Calculated properties

We ran r2SCAN molecular dynamics on the recoil ejection of Cu from the surface of initially bare Cu(111), then modified (added O: 4.6 per nm²) (kick along the outward normal to the Cu atom, which has 9 Cu-Cu and 1 Cu-O bonds to the surface and lies 1.10 Å below the highest atom, 0.66 nm² cell at 0 K) (remark: not checked against measurements) and found that its outward kinetic energy left to the Cu once it has escaped (estimated after a recoil of 6.947 eV) is 0.22 eV, its outward kinetic energy left to the Cu once it has escaped (estimated after a recoil of 7.079 eV) is 0.54 eV and its outward kinetic energy left to the Cu once it has escaped (estimated after a recoil of 7.566 eV) is 1.41 eV.